{"formula": "N6 Nb5", "sg": "#193", "xc": "LDA", "remark": "doubtful", "density of states within about 0.4 eV of the Fermi level [states/eV per atom]": 0.290}
{"formula": "Li3Ag", "sg": "Fm-3m", "case": "+2.4% biaxial strain in the (001) plane", "xc": "PBEsol", "density of states within about 0.2 eV of the Fermi level [states/eV per atom]": 0.366, "mean Fermi velocity [10⁵ m/s]": 7.716, "energy relative to the unstrained cell [meV/atom]": 0.744, "mean in-plane stress, positive in tension [GPa]": 0.268}
{"formula": "In1 Sc1 Se3", "case": "atomically thin sheet", "xc": "r2SCAN", "ionization potential [eV]": 6.61}
{"formula": "S5 Se1 Sn6", "sg": "#164", "xc": "HSE06@PBE", "remark": "doubtful: the gap is so narrow that the bands may be crossed or inverted", "theoretical band gap [eV]": 0.14}